| crystal | symmetry | method | remark | E_f [eV/atom] |
|---|---|---|---|---|
| Hg₂SSe | I-42d, tetragonal | WC | doubtful: it includes the strain energy of another functional's geometry | -0.21 |